Computed values

| Compound | System | Method | Remark | Result |
|---|---|---|---|---|
| H2O* → OH* + H* on Ru(0001) already carrying 2.9 × 10¹⁴ PF3/cm² | lateral cell area: 1.02 nm² | harmonic transition-state theory on r2SCAN+rVV10//rev-vdW-DF2 | the same calculation in rev-vdW-DF2 missed its lab check on clean surfaces' barriers; any barrier to entering the layer is left out | log10 of the reactive sticking coefficient at 300 °C, neglecting site blocking by the layer -2.5 |
| reaction TiCpCl3* → Ti(cyclo[CCHCHCHCH])Cl3* + H* on Al-terminated Al3Ti(110) precovered with 7.1 CH3 per nm² | lateral cell area: 1.4 nm² | harmonic transition-state theory on r2SCAN+rVV10//rev-vdW-DF2 | the same calculation in rev-vdW-DF2 missed its lab check on clean surfaces' barriers; the layer has a lower arrangement that the search missed; the search may have missed a lower arrangement of the layer; the layer is metastable; may be too fast, as any rise to the separated fragments isn't counted | log10 of the reactive sticking coefficient at 300 °C, neglecting site blocking by the layer -17.9 |
| RhH(PF3)4* → RhH(PF3)3* + PF3* on CO-precovered Rh(111) (5.7 CO/nm²) | lateral cell area: 1.57 nm² | harmonic transition-state theory on r2SCAN+rVV10//rev-vdW-DF2 | the same calculation in rev-vdW-DF2 missed its lab check on clean surfaces' barriers; any barrier to entering the layer is left out; the slab's lower magnetic state isn't used; may be too fast, as any rise to the separated fragments isn't counted | log10 of the reactive sticking coefficient at 300 °C, neglecting site blocking by the layer 0.0 |
| reaction Ru(EtCp)2* → Ru(cyclo[C(CHCH3)CHCHCHCH])(EtCp)* + H* on Al-terminated RuAl(100) precovered with 14.9 Al per nm² | lateral cell area: 1.61 nm² | harmonic transition-state theory on RPBE//rev-vdW-DF2 | the barrier may be too high, as the path starts above the reactants' lowest state; the layer is metastable; only an estimate, as no saddle converged; may be too fast, as any rise to the separated fragments isn't counted | log10 of the reactive sticking probability at 300 °C -22.3 |
| Cl loss from MoCl4* to give MoCl3* and Cl* on the Si-terminated (110) facet of Mo3Si already carrying 14.8 H adatoms per nm² | lateral cell area: 1.35 nm² | harmonic transition-state theory on r2SCAN+rVV10//rev-vdW-DF2 | the same calculation in rev-vdW-DF2 missed its lab check on clean surfaces' barriers; the saddle has no imaginary mode on a rigid slab; the layer rearranges into a higher form than its reference, and a lower one may exist; may be too fast, as any rise to the separated fragments isn't counted | log10 of the reactive sticking coefficient at 300 °C, neglecting site blocking by the layer 0.0 |
| the reaction Ir(MeCp)(chd)* → Ir(MeCp)* + chd* on Ir(111) precovered with 5.6 CO per nm² | 1.61 nm² cell, chd: 1,3-cyclohexadiene | harmonic transition-state theory on rev-vdW-DF2 | this method missed its lab check on clean surfaces' barriers; any barrier to entering the layer is left out; DFT didn't follow the whole path; may be too fast, as any rise to the separated fragments isn't counted | log10 of the reactive sticking coefficient at 300 °C, neglecting site blocking by the layer -4.0 |
| RhCl3* → RhCl2* + Cl* step on RhSi(011) with Si termination, MnP prototype, axes b < a < c, and 8.2 I per nm² preadsorbed | lateral cell area: 1.58 nm² | harmonic transition-state theory on r2SCAN+rVV10//rev-vdW-DF2 | the same calculation in rev-vdW-DF2 missed its lab check on clean surfaces' barriers; the saddle has no imaginary mode on a rigid slab; may be too fast, as any rise to the separated fragments isn't counted | log10 of the reactive sticking coefficient at 300 °C, neglecting site blocking by the layer 0.0 |
| reaction SiHCl3* → SiCl3* + H* on Si-terminated PtSi(011) (axes b < a < c) precovered with 3.8 CH3 per nm² | lateral cell area: 1.58 nm² | harmonic transition-state theory on RPBE//rev-vdW-DF2 | may be too fast, as any rise to the separated fragments isn't counted | log10 of the reactive sticking coefficient at 300 °C, neglecting site blocking by the layer -8.3 |